Calculated properties

At the RPBE//r2SCAN+rVV10 level, the removal of one surface atom as Au(g) on gold (100) surface, bare before adsorption, with 0.7 × 10¹⁴ Cl atoms/cm² adsorbed (lateral cell area of 1.34 nm²) (remark: not checked against measurements; an upper bound) shows a removal energy at the easiest site found, with any ligands taken from the surface of 2.81 eV.